First-principles data

crystal & case & method & remark & dopant site energy relative to the mid-film position (negative = more stable) [eV per Al] \\
\hline
a free-standing (001) film of 6 cation layers cut from polar orthorhombic (Pca21) HfO2 & polar axis c, 1×2 cell, with 2 × (OH⁻ added on the positive face and H⁺ added on the negative face), doped with 1 Al for Hf and 1 interstitial H per 52 Å² cell, dopants in the outermost cation layer at the polarization's positive face & r2SCAN+rVV10 & this method missed its lab check & -1.597 \\